Computed values

- zinc-blende InP (space group F-43m), (110) surface, 8.4 Å film: PBE calculated band gap 1.22 eV; vs experiment: bulk InP (cubic, F-43m): band gap = 1.34 eV (293 K)
- HfSnO₄ (space group Cmmm, no. 65): r2SCAN calculated band gap 3.05 eV